Task: estimate the r2SCAN ΔSCF on r2SCAN+rVV10 geometries result for a C atom (in C8H21HfN2S; bonded to 2 H, N and C; one of 4 alike) of the adsorbed product of the step O-Hf(NEt2)3* + H2S → O-Hf(NEt2)2(SH)* + HNEt2 (earlier: Hf(NEt2)4 binds at O-H and loses NEt2 as HNEt2) on OH-terminated α-cristobalite SiO₂(101) bearing 4.9 single Si–OH groups per square nanometer (θ = 0.61 nm⁻²) (remark: its lab check passed, but had no case like this; the product may have lower forms).
Answer: core-level C 1s binding energy (from the vacuum level of the adsorbate-free surface, calibrated to one measured line) 290.49 eV